DFT results

Ba(IO3)2 (Cm, No. 8) by optB86b-vdW => calculated density 4.73 g/cm³; vs measured: Ba(IO3)2 (C2/c): density 5.23 g/cm³ (293 K)
NbS2Cl2 (Cmce, No. 64) by r²SCAN+rVV10, from the elastic constants => polycrystalline longitudinal sound velocity 3.80 km/s, shear-wave speed in the polycrystal 2.04 km/s, Debye temperature θ_D calculated from elastic constants 195 K
SrZn4O5 (Amm2, No. 38) by DD-RSH-CAM with spin-orbit coupling => computed bandgap difference (lowest direct − fundamental, DD-RSH-CAM) 0.00 eV
SrTa2S4 (Imm2, No. 44) by PBEsol, at 300 K with vibrations => V(300 K) from PBEsol including phonons 20.60 Å^3/atom
chalcopyrite CdGeP2 (I-42d, No. 122) by r²SCAN with spin-orbit coupling => VBM spin splitting (r2SCAN) 0.000 meV, Rashba parameter at the VBM (r2SCAN) 0.04 eV Å, spin splitting at the bottom of the conduction band with the r2SCAN meta-GGA 0.000 meV, CBM Rashba splitting parameter calculated with r²SCAN 0.03 eV Å, r2SCAN VBM valley splitting 0.000 meV
ZrSnSe2S2 (P-3m1, No. 164), temperature: 300, mass of: Zr, mass: 118.7 by Boltzmann equation in r²SCAN+rVV10, with Zr's mass set to 118.7 => off-diagonal share of the phonon thermal conductivity at room temperature from r2SCAN Boltzmann transport with one atomic species assigned a different mass 1 %, Γ_4ph/Γ_total of heat-carrying phonons at room temperature (r2SCAN, BTE, mass of one element changed) 5 %, Λ_50 at room temperature (phonon BTE, r2SCAN, mass of one element changed) 57.9 nm
Li2RhSb (F-43m, No. 216) by r2SCAN => heat of formation -0.60 eV per atom
Ca2HgGa (Fm-3m, No. 225) by isotropic Eliashberg theory in PBEsol => superconducting critical temperature T_c from the isotropic Eliashberg equations 0.4 K
Li12BaHg (Fm-3c, No. 226) by r2SCAN => width of the hyperbolic energy window 0.00 eV, reflectance contrast between polarisations at 555 nm 0 points, median-to-maximum ratio of the plasma frequencies along the three principal axes 1
ScCuGe (P-62m) by r²SCAN, from the Fermi surface => ⟨ω_p⟩ 1.84 eV
Sc4TaN5 (R-3m) by r2SCAN => calculated density 6.43 g/cm³, decomposition energy ΔE_d (compound minus competing phases) 49 meV atom⁻¹, cohesive energy (E_coh) 6.81 eV per atom, DOS at the Fermi level 0.17 per eV per atom
RbNa3TiS4 (R3m) by HSE06 => magnetization M 0.00 μB per atom
KHTe (R3m) by HSE06 => computed energy band gap 3.47 eV
epsilon-Fe2N (P-31m) by r2SCAN => calculated density 6.90 g/cm³, decomposition energy ΔE_d (compound minus competing phases) 102 meV atom⁻¹, cohesive energy (E_coh) 4.71 eV per atom, DOS at the Fermi level 0.47 per eV per atom; vs measured: Fe2N (phase not stated): density 7.08 g/cm³ (X-ray density)
KIn(SeO4)2 (R-3, No. 148) by HSE06 => computed E_g^dir 5.08 eV
CaBiI (P4/nmm, No. 129) by r²SCAN+rVV10 => width of the transparency window above the lowest plasmon 0.00 eV, width of the hyperbolic energy window 2.02 eV, CIELAB chroma 32, color coordinate L* 73, color coordinate a* 13, b* (yellowness/blueness) 29
SrSnGeSe3S (P21/m) by r²SCAN+rVV10 => atomic volume 27.5 Å^3/atom
SrCu2O2 (I41/amd, No. 141), gap: HSE06, wavelength: 589, thickness: 500 by r²SCAN with independent particles and HSE06's gap => difference in optical absorption threshold between polarizations 0.14 eV, linear absorption coefficient at a wavelength of 589 nm 0.00 per μm, theoretical maximum solar cell efficiency for a film 500 nm thick 2.8 %, high-frequency dielectric constant ε_∞ in the independent-particle approximation 4.96, V_d 11.9
LuGe (Cmcm) by r2SCAN => net transport spin polarization along the majority-spin direction 0.0 %
β-Nb2C (P-31m) by r2SCAN => heat of formation -0.57 eV per atom; vs measured: Nb2C (phase not stated): formation enthalpy -186.3 kJ/mol (298 K)
ThSnI6 (P-31c, No. 163) by the Wannier-Mott model (on r²SCAN's masses and permittivity) => exciton Bohr radius (Wannier-Mott model) 9.0 Å, E_b (Wannier-Mott) 0.142 eV
TlSbS2 (P4122, No. 91) by HSE06 => magnetization M 0.00 μB per atom
ZrRuSb (P-62m, No. 189) by r2SCAN => magnetization M 0.00 μB per atom
AgPS3 (C2/m, No. 12) by r²SCAN+D4 => calculated density 3.69 g/cm³, decomposition energy ΔE_d (compound minus competing phases) 1 meV atom⁻¹